{"compound": "LaZrPd2Sb2", "space_group": "P-3m1", "method": "MACE-MPA-0 (machine-learned potential)", "formation energy [eV/atom]": -0.95}
{"compound": "half-Heusler IrHfAs", "space_group": "F-43m", "method": "MS0", "formation energy [eV/atom]": -0.96}
{"compound": "In4RhIr3", "space_group": "Im-3m", "method": "DFT (r2SCAN)", "formation energy [eV/atom]": -0.22}
{"compound": "CuTl2SbS4", "space_group": "I-42m", "method": "DFT (PBEsol)", "formation energy [eV/atom]": -0.13}
{"compound": "Bi3Zn3MgCs", "space_group": "Pmm2", "method": "DFT (PBEsol)", "formation energy [eV/atom]": -0.10}
{"compound": "K2SeSO8", "space_group": "P1", "method": "DFT (r2SCAN)", "formation energy [eV/atom]": -1.30}
{"compound": "Ag2CaSe2", "space_group": "P-3m1", "method": "vdW-DF2", "formation energy [eV/atom]": -0.90}
{"compound": "Ti2AuB2", "space_group": "Cmmm", "method": "DFT (r2SCAN)", "formation energy [eV/atom]": -0.80}